When the molybdenum disulfide monolayer/tantalum carbide (100) interface is calculated with r²SCAN+rVV10 with HSE06 band edges (remark: this method failed a lab check: a barrier's change between two contacts, against spectra), the electron barrier is 0.215 eV and the hole barrier is 1.86 eV.

When the phosphorene monolayer/tantalum nitride (110) interface is calculated with r²SCAN+rVV10 with HSE06 band edges (remark: the sheet didn't stay whole; this method failed a lab check: a barrier's change between two contacts, against spectra), the electron barrier is 0.598 eV and the hole barrier is 0.919 eV.